When P_{Cd} in chalcopyrite cadmium germanium phosphide [I-42d] (in the growth that favours it most) is calculated with r2SCAN with HSE06 band edges, the defect formation energy of the +3 charge state for EF at the valence band edge is 1.04 eV, the defect formation energy of the +2 charge state for EF at the valence band edge is 0.95 eV, the defect formation energy of the +1 charge state for EF at the valence band edge is 1.12 eV, the defect formation energy of the 0 charge state for EF at the valence band edge is 1.98 eV, the defect formation energy of the -1 charge state for EF at the valence band edge is 3.11 eV and the defect formation energy of the -2 charge state for EF at the valence band edge is 5.18 eV.
We ran r2SCAN+rVV10 with HSE06 band edges on Pt_{Rb} in Pt3Rb2S4 [Fmmm] (in the growth that favours it most) and found that its defect formation energy of the -1 charge state for EF at the valence band edge is 3.48 eV.